With OFR2, we obtain for Al2C (P63/mmc, #194) (remark: doubtful: it includes the strain energy of another functional's geometry) an enthalpy of formation of -0.09 eV atom⁻¹. With DFT-r2SCAN, we obtain for Ga7BIn4P8As4 (Fmm2, #42) an enthalpy of formation of -0.36 eV atom⁻¹.